Computed values

We ran transition-state theory on HSE06-D3(BJ)//r2SCAN+rVV10 on the reaction Ge2H6(g) → GeH3* + GeH3* (dissociative adsorption) at neighbouring atoms of two dimers in one row (bare Si and bare Si) on otherwise H-terminated Si(001)-(2×1) (2.36 nm² supercell) (remark: r2SCAN+rVV10 missed its lab check on barriers; a lower path may exist) and found that its lg(k/s⁻¹), adsorbed state → TS, at 800 °C is 9.3 and its lg(k/s⁻¹), adsorbed state → TS, at 1000 °C is 9.7.
When the reaction O-H* + AlEt3 → O-AlEt2* + C2H6 (first ligand exchange) on α-cristobalite SiO2(101) with 4.9 single Si-OH groups per nm² (1.63 nm² supercell) is calculated with transition-state theory on ωB97M-V//r2SCAN+rVV10 (remark: r2SCAN+rVV10 missed its lab check on barriers), the lg(k/s⁻¹), adsorbed state → TS, at 100 °C is 4.7, the lg(k/s⁻¹), adsorbed state → TS, at 200 °C is 6.4, the lg(k/s⁻¹), adsorbed state → TS, at 300 °C is 7.5 and the lg(k/s⁻¹), adsorbed state → TS, at 400 °C is 8.3.
When the reaction SiH3CH3(g) → SiH2CH3* + H* (dissociative adsorption) at the two atoms of one dimer (bare Ge and bare Ge) on clean Ge/Si(001)-(2×1) surface with three Ge layers on top (2.36 nm² supercell) is calculated with transition-state theory on rev-vdW-DF2//r2SCAN+rVV10 (remark: r2SCAN+rVV10 missed its lab check on barriers), the lg(k/s⁻¹), adsorbed state → TS, at 800 °C is 9.5 and the lg(k/s⁻¹), adsorbed state → TS, at 1000 °C is 10.0.